{"formula": "tetragonal MnZnGa2", "sg": "P4/mmm", "xc": "r2SCAN+rVV10", "D(E) averaged from about 0.4 eV below to about 0.4 eV above E_F [states/eV per atom]": 0.242, "largest local magnetic moment (spin contribution) [Bohr magnetons]": 3.646}
{"formula": "orthorhombic SrCa2Ir", "sg": "Cmcm", "case": "neutral strontium-on-calcium antisite defect, 24 atoms per supercell", "xc": "r2SCAN meta-GGA", "D(E) averaged from about 0.4 eV below to about 0.4 eV above E_F [states/eV per atom]": 0.504}
{"formula": "tetragonal V2MoSi", "sg": "P4_2/mmc", "case": "hafnium replacing vanadium, 1 in every 16 substituted", "xc": "HSE12s", "remark": "doubtful: the average over energy may be far from the value at the Fermi level itself, and can even change the other way", "D(E) averaged from about 0.4 eV below to about 0.4 eV above E_F [states/eV per atom]": 0.570}
{"formula": "orthorhombic RuFeP2", "sg": "Pmc2_1", "xc": "DFT (PBEsol)", "D(E) averaged from about 0.4 eV below to about 0.4 eV above E_F [states/eV per atom]": 0.483, "spin polarization near E_F [%]": -10.60, "largest local magnetic moment (spin contribution) [Bohr magnetons]": 0.166}
{"formula": "cubic Ni6In2N", "sg": "Fm-3m", "xc": "DFT (PBEsol)", "remark": "doubtful: the average over energy may be far from the value at the Fermi level itself, and can even change the other way", "D(E) averaged from about 0.4 eV below to about 0.4 eV above E_F [states/eV per atom]": 0.620}
{"formula": "Sc2IrNi3", "sg": "R-3m", "case": "neutral Ir vacancy, 24-atom cell", "xc": "AM05", "D(E) averaged from about 0.4 eV below to about 0.4 eV above E_F [states/eV per atom]": 0.912}
{"formula": "tetragonal AgAl5", "sg": "P4/mmm", "xc": "HSE06 hybrid DFT", "D(E) averaged from about 0.4 eV below to about 0.4 eV above E_F [states/eV per atom]": 0.323}
{"formula": "cubic Li2RhGa", "sg": "F-43m", "xc": "r2SCAN meta-GGA", "D(E) averaged from about 0.4 eV below to about 0.4 eV above E_F [states/eV per atom]": 0.290}
{"formula": "tetragonal TiNb2Mo3", "sg": "P4/mmm", "xc": "DFT (PBEsol)", "D(E) averaged from about 0.4 eV below to about 0.4 eV above E_F [states/eV per atom]": 1.008}
{"formula": "rhombohedral PdRuF6", "sg": "R-3", "xc": "r2SCAN meta-GGA", "remark": "doubtful: the run may have ended in a false, metastable or unconverged electronic or spin state", "D(E) averaged from about 0.4 eV below to about 0.4 eV above E_F [states/eV per atom]": 0.371}
{"formula": "orthorhombic Ti2Ni3", "sg": "Cmcm", "case": "platinum replacing nickel (next to 7 Ni and 5 Ti), Pt doping level: 16.7%", "xc": "r2SCAN meta-GGA", "D(E) averaged from about 0.4 eV below to about 0.4 eV above E_F [states/eV per atom]": 0.717}
{"formula": "orthorhombic La5Rh2Au", "sg": "Fmmm", "case": "neutral gold-on-lanthanum antisite defect (site 1 of 3), 32 atoms per supercell", "xc": "HISS", "D(E) averaged from about 0.4 eV below to about 0.4 eV above E_F [states/eV per atom]": 0.745}
{"formula": "tetragonal La2Sc4Ge3O2", "sg": "I4/mmm", "xc": "r2SCAN+rVV10", "D(E) averaged from about 0.4 eV below to about 0.4 eV above E_F [states/eV per atom]": 0.558}
{"formula": "HfZr2TaN4", "sg": "P3m1", "case": "neutral Hf vacancy, 32-atom cell", "xc": "mBEEF", "D(E) averaged from about 0.4 eV below to about 0.4 eV above E_F [states/eV per atom]": 0.232}
{"formula": "tetragonal PtCu2Al", "sg": "P4/mmm", "xc": "DFT (PBEsol)", "D(E) averaged from about 0.4 eV below to about 0.4 eV above E_F [states/eV per atom]": 0.364}
{"formula": "ZrTi2V3C6", "sg": "P-1", "xc": "r2SCAN+SOC", "D(E) averaged from about 0.4 eV below to about 0.4 eV above E_F [states/eV per atom]": 0.396}